r²SCAN predicts that O5Rb6Zn2 (C2/m, #12) has a calculated min. direct gap of 1.93 eV.
HSE06 predicts that O6SiSrTe (P-31c, #163) has a calculated min. direct gap of 5.56 eV, a calculated E_g^SOC of 5.45 eV and a calculated smallest direct gap including spin–orbit coupling (SOC) of 5.56 eV.
HSE06 gives Ca2MnSb2 (Cmc21, #36) a calculated min. direct gap of 1.39 eV and a calculated E_g^SOC of 0.99 eV.
HSE06 predicts that RbBiMnTe3 (P21/m) has a calculated min. direct gap of 2.11 eV and a calculated E_g^SOC of 1.29 eV.
r²SCAN gives Li2Sr8B20O36(B2O5)(OH)2 (P-1) a calculated min. direct gap of 4.93 eV.
r²SCAN+rVV10 gives C12H17N4O6P (Pmn21, #31) a calculated min. direct gap of 2.95 eV.
HSE06 predicts that Ca4P2Te (Fd-3m, #227) has a calculated min. direct gap of 2.27 eV, a calculated E_g^SOC of 2.27 eV and a calculated smallest direct gap including spin–orbit coupling (SOC) of 2.27 eV.
r²SCAN+U gives FeMgO8Se2 (I-4m2, #119) a calculated min. direct gap of 1.92 eV.
HSE06 gives AgCl8CsGa2 (P-3, #147) a calculated min. direct gap of 4.73 eV and a calculated E_g^SOC of 4.62 eV.
HSE06 predicts that CoO6SbSr2 (I4/mmm, #139) has a calculated min. direct gap of 2.92 eV and a calculated E_g^SOC of 2.77 eV.
HSE06 predicts that Br6K2PbSn (R3, #146) has a calculated min. direct gap of 2.63 eV, a calculated E_g^SOC of 1.85 eV and a calculated smallest direct gap including spin–orbit coupling (SOC) of 1.87 eV.
HSE06 predicts that Al3B4NdO12 (C2/c, #15) (remark: 4f levels left out) has a calculated min. direct gap of 6.90 eV.
r²SCAN+rVV10 gives Ag2CsSe4V (Ama2, #40) a calculated min. direct gap of 1.13 eV.
HSE06 predicts that CuGa5S8 (P-42m, #111) has a calculated min. direct gap of 2.37 eV and a calculated E_g^SOC of 2.19 eV. As measured, CuGa5S8 (amorphous) has a band gap of 2.0 eV (film, spray pyrolysis).
HSE06 predicts that C12H14Cl4CuF2N2 (P21/c, #14) has a calculated min. direct gap of 3.27 eV.
HSE06 predicts that C13H13NO2 (P21, #4) has a calculated min. direct gap of 3.81 eV and a calculated E_g^SOC of 3.71 eV.
HSE06 predicts that CaCl4Ge (C2, #5) has a calculated min. direct gap of 4.60 eV and a calculated E_g^SOC of 4.19 eV.
HSE06 predicts that BaO9Si3Zr (P-6c2, #188) has a calculated min. direct gap of 6.58 eV and a calculated E_g^SOC of 6.52 eV.
HSE06 gives Sr2CrAmO6 (P21/c) a calculated min. direct gap of 1.84 eV.
HSE06 gives C18H18N8Pd (P-1, #2) a calculated min. direct gap of 3.27 eV and a calculated E_g^SOC of 3.26 eV.
HSE06 gives Ag4Ca2F9 (C2/c, #15) a calculated min. direct gap of 0.33 eV.
HSE06 gives Bi3InO6 (R-3, #148) a calculated min. direct gap of 3.42 eV, a calculated E_g^SOC of 3.13 eV and a calculated smallest direct gap including spin–orbit coupling (SOC) of 3.13 eV.
r²SCAN+U gives CuO8Ta2Zn2 (C2/c, #15) a calculated min. direct gap of 1.97 eV and a calculated E_g^SOC of 1.97 eV.
HSE06 gives BiCuO3 (Pnma, #62) a calculated min. direct gap of 1.65 eV, a calculated E_g^SOC of 1.59 eV and a calculated smallest direct gap including spin–orbit coupling (SOC) of 1.64 eV.